PW91 gives InGaAl4As4Sb2 (Cm) (remark: doubtful: it includes the strain energy of another functional's geometry) a formation energy referenced to the Imm2 phases of GaAl₂As₂Sb and InAl₂As₂Sb of 3.779 meV atom⁻¹.